Simulation summary

indium(II) sulfide (InS) [Pnnm], F_S defect by HSE06 -> (1+/1-) CTL above the VBM 1.79 eV, (1+/1-) CTL below the CBM 0.41 eV
InSe₃ [P1], F_Se defect, site 1a at 0.56 0.9 0.86 by r2SCAN+rVV10 with HSE06 band edges -> (1+/1-) CTL above the VBM 0.58 eV, (1+/1-) CTL below the CBM 0.82 eV